With LAK on r²SCAN geometries, we obtain for an O atom (bonded to 3 Ga; 2.77 Å from the defect) at interstitial H (charge +1; as a hydroxyl; nearest metals Ga at 2.3 Å, Ga at 2.6 Å, Ga at 2.7 Å, Ga at 2.7 Å and Ga at 2.9 Å) in amorphous Ga2O3 (remark: such values missed their lab check; a learned potential made the glass) a quadrupole coupling C_Q of ¹⁷O of 4.79 MHz. With r²SCAN+rVV10, we obtain for the etch step (*O)SiF3 + HF(g) + H2O(g) → *OH + H2O(g) + SiF4(g) (HF breaking the last Si-O back bond, with H2O as the proton's relay) on α-cristobalite SiO2(101) with 4.9 single silanols per nm² (1.63 nm² cell) (remark: the saddle covers only a later part of the step; the saddle covers only part of the step) a change in the cell's outward dipole (at the transition state, from the surface before the step) of -0.24 e Å. Calculations on a rhodium substitutional on zirconium in monoclinic zirconium oxide (charge -2, spin 1/2, about C1 symmetry, nucleus: O with 2 Zr at 2.00 to 2.11 Å and 1 Rh at 2.15 Å, 2.15 Å from the atom with the most spin) with r²SCAN on HSE06 geometries (remark: this charge is never the stable one; in a test radical the isotropic part was over 25% off the all-electron value) yield an isotropic ¹⁷O hyperfine coupling a of -26.0 MHz and an axial ¹⁷O hyperfine coupling b (A∥ = a + 2b) of -2.40 MHz. Calculations on an ordered monolayer of the thiol C12H10S (R-SH → RS* + ½ H2, R = biphenyl-4-yl) on clean Ir(111) single-crystal surface (Γ = 4.49 molecules nm⁻², 2/cell) with rev-vdW-DF2 (remark: this kind of calculation missed its lab check; such tilts were far too large) yield a mean tilt of the tails from the surface normal of 29 degrees. With r²SCAN+rVV10, we obtain for Pca2₁ HfO2 with 6.25% Mg on cation sites, compensated by vacancies on 3.12% of O sites ((001) thin film under -2% biaxial strain, one quasirandom Hf30Mg2O62 supercell) an effective coordination number of Mg of 5.3, a mean bond length of Mg of 2.055 Å, an effective coordination number of Hf of 6.7, a mean bond length of Hf of 2.110 Å, an effective coordination number of O of 3.4 and a mean bond length of O of 2.106 Å. With r²SCAN ΔSCF, we obtain for a Ga atom (neighbours O at 1.80, 1.80 and 1.83 Å; H at 1.69 Å; nearest metal Ga at 3.04 Å; 1.69 Å from the defect) at an O vacancy holding two H (charge +2; as one H on metal and a hydroxyl; the missing O was bonded to 2 Ga and 1 Zn; nearest metals Ga at 1.8 Å, Ga at 1.9 Å, Zn at 2.6 Å, Zn at 3.2 Å and Ga at 3.4 Å) in amorphous In-Ga-Zn oxide (In:Ga:Zn = 1:3:6) (remark: not checked against measurements; a learned potential made the glass; without the cell's charged background, about 0.2 eV higher per unit of positive charge) a core-level Ga 2p binding-energy shift (relative to its element's mean in the defect-free film) of 0.23 eV. Calculations on the reaction Pt(CH3)2(CO)2* → Pt(CH3)(CO)2* + CH3* on Si-terminated PtSi(011) (axes b < a < c) precovered with 2.5 H per nm² (1.58 nm² cell) with harmonic transition-state theory on RPBE//rev-vdW-DF2 (remark: may be too fast, as any rise to the separated fragments isn't counted) yield a log10 of the reaction probability per collision from the gas (300 °C, if the layer doesn't block it) of -7.4. With r²SCAN+rVV10, we obtain for the reaction Si-O + CH3OH → Si-OCH3 + H-O of one molecule with one Si-O bond in a-HfSiO4 (in the product, attacked Si[4O] on a representative 1.66 Å bond, leaving O[1Si, 2Hf] at 100° and 101° to the bond) (remark: a learned potential made the glass; other bonds change too) a distance from the attacked Si to the leaving O of 3.25 Å, a distance from the attacked Si to the molecule's O of 1.73 Å, a distance from the molecule's O to the transferred H of 2.69 Å and a distance from the leaving O to the transferred H of 0.97 Å. With r2SCAN, we obtain for a calcium substitutional on aluminum complexed with a chlorine substitutional on oxygen in corundum (aluminium oxide) (ground-state structure at each charge state q) (remark: not checked against measurements) a lowest principal value of the elastic dipole (positive if it expands the crystal) (charge 0) of 24.4 eV, a middle principal value of the elastic dipole (positive if it expands the crystal) (charge 0) of 39.4 eV and a highest principal value of the elastic dipole (positive if it expands the crystal) (charge 0) of 43.9 eV. Calculations on a chlorine substitutional on nitrogen in wurtzite aluminium nitride (P63mc, #186) (net spin moment: 0 μB for charge +2, 1 μB for charge +1) with HSE06 (remark: such energies were too low in their lab check) yield a vertical photoionization energy (electron release from charge +1) of 2.28 eV and a vertical emission energy if radiative (hole capture at charge +1) of 3.32 eV. With r²SCAN with semicore states, we obtain for an O atom (bonded to 1 In and 3 Ga at 1.82 to 2.34 Å) in a-In–Ga–Zn–O with cation ratio In:Ga:Zn = 1:4:1 (sample 3, generated by quenching, no defect introduced) (remark: such values missed their lab check; a learned potential made the glass) a quadrupole coupling C_Q of ¹⁷O of -3.65 MHz. With harmonic transition-state theory on RPBE//rev-vdW-DF2, we obtain for the reaction Rh(acac)(cod)* + O* → Rh(cyclo[CH2CH2CHCHCH2CHCHCH])(acac)* + OH* on Rh(211) (acac: acetylacetonate, cod: 1,5-cyclooctadiene) (remark: the barrier may be far too high, as the path may not begin at the reactant's lowest pose) a log10 of the forward rate constant in s⁻¹ (200 °C, per site at unit coverages) of -4.7, a log10 of the forward rate constant in s⁻¹ (300 °C, per site at unit coverages) of -1.6 and a log10 of the forward rate constant in s⁻¹ (400 °C, per site at unit coverages) of 0.6. With r2SCAN, we obtain for an O atom (bonded to 3 In and 1 Ga; 2.71 Å from the defect) at interstitial H (charge -1; as H on metal; nearest metals Ga at 1.7 Å, In at 2.2 Å, In at 2.8 Å, Ga at 2.9 Å and Ga at 3.1 Å) in In-Ga-O in the amorphous phase (In:Ga at. ratio 2:1) (remark: not checked against measurements; a learned potential made the glass; the structure isn't a minimum in HSE06; usually not the lowest form at this charge; without the cell's charged background, about 0.2 eV higher per unit of positive charge; with the core hole its sign may differ) an initial-state O 1s binding-energy shift (relative to its element's mean in the defect-free film) of 0.42 eV and an initial-state O 1s binding-energy shift (relative to the same atom without the defect) of 0.10 eV. Calculations on a recoiling O atom in HfO2 (monoclinic baddeleyite structure, axes a < b < c, β = 99°, bonded to 3 Hf, 192-atom cell at 0 K, kicked along [1 -0.98 0.34], 17° from pointing at a bonded neighbour, on a line that passes 0.6 Å from the Hf atom 2.0 Å ahead) with r²SCAN molecular dynamics yield a greatest kinetic energy of any other atom (after a recoil of 11.9 eV) of 1.9 eV, a greatest kinetic energy of any other atom (after a recoil of 14.3 eV) of 2.3 eV, a greatest kinetic energy of any other atom (after a recoil of 17.2 eV) of 2.9 eV, a greatest kinetic energy of any other atom (after a recoil of 20.6 eV) of 3.5 eV, a greatest kinetic energy of any other atom (after a recoil of 24.8 eV) of 4.3 eV and a greatest kinetic energy of any other atom (after a recoil of 29.7 eV) of 5.2 eV. Calculations on CH2CHCHC* → CHCHCHC* + H* on Pt(111) with harmonic transition-state theory on optB88-vdW//rev-vdW-DF2 (remark: the same calculation in rev-vdW-DF2 missed its lab check on barriers) yield a log10 of the forward rate constant in s⁻¹ (200 °C) of 6.4, a log10 of the forward rate constant in s⁻¹ (300 °C) of 7.7, a log10 of the forward rate constant in s⁻¹ (400 °C) of 8.6 and a log10 of the backward rate constant in s⁻¹ (300 °C, per site at unit coverages) of 8.2. Calculations on an O atom (neighbours Zn at 1.89 Å (which has 3 O), Zn at 1.99 Å (4 O), In at 2.16 Å (4 O), In at 2.28 Å (6 O); 2.69 Å from the defect) at an O vacancy (charge 0; the missing O was bonded to 2 In and 2 Zn; nearest metals Zn at 1.6 Å, In at 1.9 Å, In at 2.2 Å, Zn at 2.4 Å and In at 3.5 Å) in a-In–Ga–Zn–O with cation ratio In:Ga:Zn = 2:1:1 (1 eV broadening, energies calibrated against the measured ZnO peak) with r²SCAN with a full core hole (remark: not checked against measurements; a learned potential made the glass) yield a peak cross-section of the O K-edge absorption (1st of 2 peaks) of 0.98 Mb and a peak cross-section of the O K-edge absorption (2nd of 2 peaks) of 0.81 Mb. With HSE06, we obtain for a Si dangling bond with N_3 back-bonding and an added H, near the Si3N4-on-GaN(1-100) interface (a-Si3N4 side of interface 2, d = 5.0 Å) (remark: one site in one model; a lower structure may be missing; not checked against measurements) a binding energy (positive if bound) relative to a free H atom (Fermi level at the CBM of GaN) of 3.37 eV. Calculations on AlAs (F-43m) at a substitutional Si doping level of 6.8×10²⁰ cm⁻³ (Al-site dopant fraction x = 3.12%) (neutral dopants in a periodic supercell, undoped r2SCAN lattice parameters, without SOC) with LAK on r²SCAN geometries (remark: not checked against measurements) yield a Fermi level above the conduction band edge of 0.253 eV. Calculations on the reaction SiH3CH3* → SiH2CH3* + H* on Ru/Si-terminated CsCl-type RuSi(110) precovered with 8.2 CH3 per nm² (0.97 nm² cell) with RPBE//rev-vdW-DF2 (remark: the surface itself rearranges; the layer rearranges into a higher form than its reference, and a lower one may exist; the reactant is unbound in this method, so this means little) yield an activation barrier from the adsorbed reactant of 0.34 eV. Calculations on Mg migration by the vacancy mechanism in ZrSi2 (Cmcm) (on Si's site, paired with a vacancy of Si, axes c < a < b) with r2SCAN (remark: not checked against measurements) yield a solute-vacancy binding energy (positive if they attract) of -0.15 eV. Calculations on a Ga atom (bonded to 5 O; 3.47 Å from the defect) at interstitial H (charge -1; as H on metal; nearest metals Zn at 1.6 Å, In at 1.9 Å, Zn at 2.5 Å, Ga at 3.5 Å and Ga at 3.5 Å) in amorphous InGaZnO4 with r2SCAN (remark: such values missed their lab check; a learned potential made the glass; usually not the lowest form at this charge) yield a quadrupole coupling C_Q of ⁷¹Ga of 19.2 MHz and a field-gradient asymmetry η of 0.23. With ωB97X-D3(BJ), we obtain for the transition state of the gas-phase protolysis TaCp(CO)4 + HCOOH → Ta(HCOO)(CO)4 + CpH (on the singlet potential energy surface) a H-C distance (forming bond) of 1.36 Å and a H-C Mayer bond order (forming bond) of 0.47. Calculations on the reaction B-N + H2S → B-SH + H-N of one molecule with one B-N bond in trigonally bonded (sp²) a-BN (at the bond giving the lowest saddle point located) with r²SCAN on r²SCAN+rVV10 geometries (remark: barely checked against measurements; the glass is a bond-switching model; probably about 0.2 eV too low, to judge by coupled cluster on molecules) yield an activation barrier (from the molecule's lowest state beside the bond) of 0.65 eV. With HSE06, we obtain for Zr on Ga's site in zinc-blende GaP (F-43m) (charge -1, spin 1, about Td symmetry, nucleus: Ga with 4 P at 2.33 to 2.37 Å, 3.91 Å from the atom with the most spin, mean of 12 alike) a net spin on the atom (in its Voronoi cell) of 0.023 electrons, a net s spin on the atom (in its PAW sphere) of 0.014 electrons and a net p spin on the atom (in its PAW sphere) of 0.009 electrons.